{"formula": "alpha-quartz SiO2", "sg": "P3221", "case": "As on Si's site next to interstitial O, charge -1, atom: Si with 5 O at 1.67 to 1.87 Å, 1.7 Å from the defect", "xc": "HSE06 ΔSCF on r2SCAN geometries", "remark": "such values missed their lab check; the frozen core may make Si's shifts 10 to 20% too large", "binding-energy shift of the Si 2p photoemission peak from its position in the defect-free material [eV]": -1.56}
{"formula": "diamond cubic elemental silicon", "case": "Sn_Si-Fe_i pair, charge +1, spin 3/2, about C2v symmetry, nucleus: Sn with 4 Si at 2.53 to 2.61 Å and 1 Fe at 2.76 Å, part of the defect, 2.76 Å from the atom with the most spin", "xc": "HSE06", "remark": "the isotropic part lacks core polarization", "smallest-magnitude ¹¹⁹Sn A-tensor principal component [MHz]": -6.05, "¹¹⁹Sn hyperfine A-tensor eigenvalue with the second-largest absolute value [MHz]": -18.9, "largest-magnitude principal value of the ¹¹⁹Sn hyperfine tensor [MHz]": -83.6}
{"formula": "the reaction CH3NC(CH3)NC* → CH2NC(CH3)NC* + H* on Ru(0001)", "xc": "RPBE//rev-vdW-DF2", "remark": "not checked against measurements", "reaction energy E_rxn, non-interacting separate adsorbates [eV]": -0.19}
{"formula": "WC", "sg": "P-6m2", "case": "free-standing 1.75 nm thick (11-20) film, 12 atomic layers, 300 K, current along [1-100]", "xc": "RPBE on rescaled r2SCAN geometries", "remark": "not checked against measurements; functionals differ widely on its moments; another spin state competes", "width-normalized ballistic conductance [G₀/nm]": 6.22, "G_ballistic/A [×10¹⁵ S/m²]": 0.274, "ratio of ballistic conductance per cross-sectional area to that of the bulk": 0.995, "conductivity ratio σ/σ_bulk assuming equal, constant relaxation times": 0.724}
{"formula": "the gas-phase dissociative ionization e⁻ + B(allyl)Cl2 → B(allyl)Cl⁺ + Cl + 2 e⁻", "xc": "CCSD(T)//ωB97X-D3(BJ)", "remark": "not checked against measurements", "thermochemical threshold at 0 K [eV]": 11.83}
{"formula": "V_O near the SiO2/Si3N4 interface", "case": "depth in a-Si3N4 = 0.2 Å, relative to interface 1", "xc": "r²SCAN", "remark": "one site in one model; shallow levels aren't counted; the carrier is trapped on other atoms nearby", "lowest-formation-energy charge state with the Fermi level at the valence band edge of amorphous Si3N4 [e]": 0.00, "q at E_F = E_CBM of amorphous Si3N4 [e]": -1}
{"formula": "aqueous-phase B–O hydrolysis of the borosilicate glass model B(OH)2–OSi(OH)3 with H3O⁺ as the acid", "case": "3 additional explicit H₂O, etchant at 1 mol L⁻¹, associative reaction path", "xc": "PBE0-D3(BJ)/SMD//B3LYP-D4", "remark": "this method missed its lab check; probably too high, as the hydronium must stay beside the bond", "Gibbs energy change ΔG for forming the prereaction complex from the separated reactants at 25 °C [kJ/mol]": 25.9, "G(TS1) − G(separated reactants) for B–O formation at 25 °C [kJ/mol]": 55.5, "relative free energy ΔG of the adduct IM1 at 25 °C (separated reactants taken as zero) [kJ/mol]": 48.9, "G_rel of intermediate 2 (adduct, 25 °C, reference: reactants at infinite separation) [kJ/mol]": 60.9, "Gibbs free energy change from the isolated reactants to the third transition state (coupled B-O cleavage and H transfer) at 25 °C [kJ/mol]": 73.6, "relative Gibbs energy of the post-reaction complex (25 °C, separated reactants as zero) [kJ/mol]": 29.6}
{"formula": "α-Ga2O3", "sg": "R-3c", "case": "Fe on Ga's site, neutral, 5 unpaired electrons, 1e20 defects/cm³", "xc": "r2SCAN + T-matrix and Boltzmann transport", "remark": "this method missed its lab check; leaves out scattering by the defect's spin or reorientation", "mean rate of pure mass-difference scattering of phonons by defects at 1.5 THz [ns⁻¹]": 0.0096, "mean rate of pure mass-difference scattering of phonons by defects at 2 THz [ns⁻¹]": 0.033, "mean rate of pure mass-difference scattering of phonons by defects at 3 THz [ns⁻¹]": 0.22, "mean rate of pure mass-difference scattering of phonons by defects at 4 THz [ns⁻¹]": 1.4, "mean rate of pure mass-difference scattering of phonons by defects at 6 THz [ns⁻¹]": 4.2, "mean rate of pure mass-difference scattering of phonons by defects at 8 THz [ns⁻¹]": 6.2}
{"formula": "non-crystalline InGaZnO4 formed by cooling at 3 kelvin per picosecond", "case": "O atom (bonded to 1 In, 1 Ga and 1 Zn; 2.56 Å from the defect) at an O vacancy holding one H (charge -1; as H on metal; the missing O was bonded to 2 In, 1 Ga and 1 Zn; nearest metals Zn at 1.7 Å, Ga at 1.7 Å, In at 2.0 Å, In at 2.3 Å and Zn at 3.2 Å)", "xc": "LAK on r2SCAN geometries", "remark": "such values missed their lab check; a learned potential made the glass; it may ionize in a larger cell; metals trap two of the electrons, and in HSE06 such forms are almost never as stable as charge +1", "¹⁷O quadrupole coupling C_Q (eQV_zz/h) [MHz]": 4.58}
{"formula": "titanium(III) nitride", "sg": "Fm-3m", "case": "isolated 2.99 nm thick (110) slab, 20-layer slab", "xc": "r²SCAN", "remark": "not checked against measurements", "energy per atom relative to the bulk crystal at 0 K [eV atom⁻¹]": 0.117, "energy relative to bulk, normalised to the nominal surface area (T = 0 K) [J/m2]": 2.95}
{"formula": "reaction cyclo[C(CH2CH3)CH2CH2CHCH]* → EtCpH* + H* on Ir(111)", "case": "EtCpH: 1-ethylcyclopentadiene", "xc": "r2SCAN+rVV10//rev-vdW-DF2", "remark": "not checked against measurements", "reaction energy E_rxn, non-interacting separate adsorbates [eV]": -0.57}
{"formula": "Cu interstitial in a-Mo2C", "case": "initial guess: largest voids, structure relaxed, mean across sites", "xc": "r²SCAN", "remark": "a learned potential made the glass", "Cu Bader charge in the transition state for the lowest-barrier migration hop [e]": -0.21, "Bader atomic volume of Cu at the saddle point of the lowest-barrier jump [Å3]": 12.0, "magnetic moment of Cu at the easiest hop's saddle [μB]": 0.0, "closest-atom distance from Cu at the transition state of the lowest-barrier diffusion hop [Å]": 2.06}
{"formula": "aqueous oxidation of the Si-H bond of Si(SiH3)3-H (a cluster model of silicon) by H2O2 with NH3", "case": "3 additional explicit water molecules, 1 M preassociated etchant, stepwise oxidation", "xc": "ωB97M-V/C-PCM//B3LYP-D4", "remark": "this method missed its lab check; probably too high, as this functional overestimates saddles with a long O-O bond", "Gibbs energy at 25 °C of the 2nd TS (forming bond H–O, breaking bonds Si–H and O–O) minus that of the separated reactants [kJ/mol]": 129.8}
{"formula": "fluorine-modified In2O3(111) (bixbyite, bare starting surface, 10.1 substitutions/nm², each replacing one O with 2 F)", "case": "reaction O(surface) + 2 HF(g) → 2 F(surface) + H2O(g), lateral cell area of 1.78 nm²", "xc": "r2SCAN+rVV10", "remark": "not checked against measurements; a rebuilt layer, which a real surface needn't reach", "mean energy of reaction for building up this coverage from zero [eV]": -1.56, "average ΔE of reaction over the coverage range from 6.8 per nm² to the present coverage [eV]": -1.27}
{"formula": "H/GaN(0001), with the reaction site excluded from the H coverage", "case": "reaction Al(CH3)3(g) + NH2* → NH(Al(CH3)2)* + CH4(g) (exchange with a surface group; the two bonds swap partners) at a surface Ga atom, H on 3 of every 4 surface atoms, including a neighbouring Ga, 1.05 nm² slab cell", "xc": "transition-state theory on HSE06-D3(BJ)//r2SCAN+rVV10", "remark": "not checked against measurements; other bonds change too; the surface rearranged as it relaxed", "base-10 logarithm of the per-site rate (s⁻¹, per free site) of barrier crossing from the gas at 1 Torr and 700 °C": 2.5, "base-10 logarithm of the per-site rate (s⁻¹, per free site) of barrier crossing from the gas at 1 Torr and 900 °C": 2.0, "base-10 logarithm of the per-site rate (s⁻¹, per free site) of barrier crossing from the gas at 1 Torr and 1100 °C": 1.7}
{"formula": "thermal-mode ALD of CoSi, step 1 Co(CO)3(NO), step 2 SiH3N(CH3)2, on the CoSi(100) growth surface with both Co and Si in the terminating layer", "case": "doses: 10 Pa for 2 s then 100 Pa for 10 s, with 5 s purges", "xc": "a mean-field microkinetic model on RPBE//rev-vdW-DF2 (worse than guessing on published processes)", "remark": "this model missed its lab check; growth from the precursor alone may be false; the model has no sink for the precursor's carbon, so any that stays limits growth; saturation is unsure, as dense layers rebuild the surface; self-limited growth, off the film's composition, with solid SiO2 favoured; growth that counts as self-limited may still rise with the dose", "net Co loading per cycle at T = 300 °C [atoms/nm²]": 0.88, "net Si loading per cycle at T = 300 °C [atoms/nm²]": 1.8, "net Co loading per cycle at T = 400 °C [atoms/nm²]": 0.75, "net Si loading per cycle at T = 400 °C [atoms/nm²]": 1.5}
{"formula": "lone Mo atom adsorbed on Rh(111) with both in-plane lattice constants expanded by 1.5%", "xc": "transition-state theory on PBEsol", "remark": "not checked against measurements", "hopping rate per path in the easiest direction at 25 °C [s⁻¹]": 43000, "hopping rate per path in the easiest direction at 100 °C [s⁻¹]": 1.7e+06, "hopping rate per path in the easiest direction at 250 °C [s⁻¹]": 1.1e+08, "hopping rate per path in the easiest direction at 400 °C [s⁻¹]": 1.1e+09}
{"formula": "clean CoSi2(111) surface with Si–Co–Si trilayer termination", "case": "N atom (in C2H8NSi; bonded to 2 C and Si, and to Si of the surface) of reacted SiH3(NMe2) (split into C2H8NSi (on Co and Si) and H (on Co and Si)), at a coverage of 0.91/nm²", "xc": "r2SCAN on r2SCAN+rVV10 geometries", "remark": "other products may be lower", "net Bader charge of the nitrogen atom in the ground state [e]": -1.63, "Bader charge of N with the core hole (hole charge included) [e]": -1.40, "extra electrons in the adsorbate's Bader volumes with the core hole relative to the ground state (overestimate of charge transfer)": 0.53}
{"formula": "half-monolayer (2×1) phase of O in triply coordinated sites on Mo(110)", "case": "F atom (in C2F3O2; bonded to C; one of 3 alike) of reacted CF3COOH (split into C2F3O2 (on Mo) and H (on Mo)), at a coverage of 0.89/nm²", "xc": "RPBE ΔSCF on r2SCAN+rVV10 geometries", "remark": "not checked against measurements; other products may be lower", "F 1s binding energy plus the adsorbate-free surface's work function minus the 1s binding energy of F bonded to C in gaseous CF3COOH [eV]": -1.45}
{"formula": "4H-SiC", "sg": "P63mc", "case": "Cr on Si's site, on the quasi-cubic site of Si, net spin 3 μB at charge -1 and 4 μB at charge -2", "xc": "r²SCAN", "remark": "one charge would lose its carrier to a band; such values missed their lab check", "energy released on relaxing charge state -1 from the equilibrium geometry of charge state -2 to its own [eV]": 0.28, "S_HR in charge state -1, from the geometry of charge state -2": 3.5, "effective vibrational energy ħΩ of the charge -1 state along the -1/-2 configuration coordinate [meV]": 69, "energy released on relaxing charge state -2 from the equilibrium geometry of charge state -1 to its own [eV]": 0.27, "S_HR in charge state -2, from the geometry of charge state -1": 3.4, "effective vibrational energy ħΩ of the charge -2 state along the -1/-2 configuration coordinate [meV]": 66}
{"formula": "copper", "sg": "Fm-3m", "case": "Si_Cu-N_i pair, 108-atom host supercell", "xc": "r²SCAN", "remark": "not checked against measurements", "maximum binding energy among the configurations examined (attraction positive) [eV]": 0.421}
{"formula": "gas-phase reaction MgI2 + NH3 → MgI(NH2) + HI", "xc": "CCSD(T)//PBE0-D3(BJ)", "remark": "not checked against measurements", "reaction enthalpy at 298 K [kJ/mol]": 130.8}
{"formula": "HfCl4* → HfCl3* + Cl* on Hf/N-terminated HfN(100)", "xc": "r2SCAN+rVV10//rev-vdW-DF2", "remark": "this method puts whole depositions too far uphill; the program warned about an electronic state", "reaction energy E_rxn, non-interacting separate adsorbates [eV]": 0.66}
{"formula": "hole-induced peroxide defect (self-trapped holes, net charge +2) in amorphous In-Ga-Zn oxide of atomic ratio In:Ga:Zn = 4:1:1", "case": "in a few-Å radius around a VBM O site, initial first shell: 3 In at 2.05, 2.11, 2.15 Å, ε_F at the CBM, w.r.t. the pristine host film", "xc": "DD-PBE0", "remark": "a learned potential made the glass; not checked against measurements, and a related check on crystals missed; one site in one model", "E_form, charge state +2 [eV]": 3.31}
{"formula": "gas-phase ion-pair formation e⁻ + RuCp → Ru⁺ + Cp⁻ + e⁻", "xc": "B2GP-PLYP-D3(BJ)//ωB97X-D3(BJ)", "remark": "not checked against measurements; an atom's spin-orbit lowering may be too small", "thermochemical threshold at 0 K [eV]": 8.74}
{"formula": "elementary step CHOH* → CH* + OH* on RhAl(110) with mixed Al/Rh termination", "xc": "rev-vdW-DF2", "C-O separation at the saddle point for the dissociating bond [Å]": 2.01, "absolute value of the transition-state imaginary frequency, frozen slab [cm^-1]": 247, "net atomic Bader charges summed over the adsorbate in the transition state [e]": -0.92, "ΔZPE‡ (forward) [eV]": -0.09}
{"formula": "perovskite SrTiO3 with 1 Ba for Sr in 4 formula units", "case": "(001) film at 0% biaxial strain, space group Pm, pseudocubic axes a ≤ b, single domain at 0 K and fixed strain", "xc": "PBEsol", "remark": "the same calculation in r2SCAN+rVV10 missed its lab check; functionals disagree over twofold along one direction; for one orientation of the dopants; the cell is polar, so this may be a frozen ferroelectric's response; omits the quantum motion that keeps real SrTiO3 non-polar", "orientationally averaged static dielectric constant": 187, "through-thickness static relative permittivity": 210, "static dielectric tensor component ε_aa": 176, "static permittivity ε_b": 176, "static relative permittivity along the c axis": 210}
{"formula": "amorphous HfO2 surface bearing 6.7 OH groups per nm²", "case": "methoxytrimethylsilane adsorbed, lateral cell area: 1.19 nm²", "xc": "transition-state theory on HSE06-D3(BJ)//r2SCAN+rVV10", "remark": "not checked against measurements; one patch of a glass that a learned potential made", "Arrhenius activation energy of molecular desorption at 250 °C [eV]": 1.28, "log10(k_des/s⁻¹) for molecular desorption at 150 °C": 3.6, "log10(k_des/s⁻¹) for molecular desorption at 250 °C": 6.5, "log10(k_des/s⁻¹) for molecular desorption at 350 °C": 8.4, "log10(k_des/s⁻¹) for molecular desorption at 450 °C": 9.8}
{"formula": "bare MgO(100)", "case": "surface Mg atom (bonded to 5 O, and to F of the adsorbate; level with the adsorbate-free surface's top heavy atom; one of 4 alike) beside intact adsorbed SiF4, coverage 0.71 per nm²", "xc": "r2SCAN ΔSCF on r2SCAN+rVV10 geometries", "remark": "its lab check passed, but had no case like this", "XPS chemical shift of Mg 2p3/2 from the substrate component [eV]": 0.96, "Mg 2p3/2 initial-state shift vs. the substrate line [eV]": 0.66, "Mg 2p3/2 final-state shift vs. the substrate line [eV]": 0.30}
{"formula": "Pca2₁ Hf0.5Zr0.5O2", "case": "biaxially strained (0%) (001) film, single Hf16Zr16O64 SQS, coherent polarization reversal by exchange of the polar and nonpolar spacer layers", "xc": "r2SCAN+rVV10", "remark": "this method missed its lab check; real films switch at far lower fields", "intrinsic coercive field from max. dE/dP along the path, forward switching [MV/cm]": 14.8, "E_c,int from the path's maximum slope, backward direction [MV/cm]": 14.8}
{"formula": "gaseous MoF3Cl⁻", "case": "quartet, anion of: chlorotrifluoromolybdenum", "xc": "ωB97X-D3(BJ)", "ZPVE [eV]": 0.178, "min. harmonic vib. freq. [cm^-1]": 85, "highest normal-mode frequency (harmonic) [cm^-1]": 597}
{"formula": "the aqueous equilibrium [VOF4(H2O)]⁻ + HF ⇌ [VF5(OH)]⁻ + H2O", "xc": "LC-ωPBE-D3(BJ)/SMD//B3LYP-D4 with no outer waters", "remark": "not checked against measurements, and ωB97M-V/SMD's mean absolute error on binding constants is 8.1 log units", "decadic logarithm of K_eq at 25 °C": -17.7}